Simulation summary

DFT-r2SCAN run on La3SiN (Pnma) finished: calculated E_gap = 0.00 eV